Cr2RhPuO8 (Cmmm) by r²SCAN+U => E_above_hull 62 meV per atom, ρ 7.31 g/cm3, SOC-corrected formation energy -2.199 eV per atom